Fe₃In₄ in No. 12
functional: PBEsol
V/N: 18.2 Å3/atom

Sc₂AuGa₃ in No. 156
functional: PBEsol
V/N: 18.0 Å3/atom

YPd₂Tl₃ in No. 191
functional: rev-vdW-DF2
V/N: 23.4 Å3/atom

InAl₂PSb₂ in No. 8
functional: r2SCAN
V/N: 27.8 Å3/atom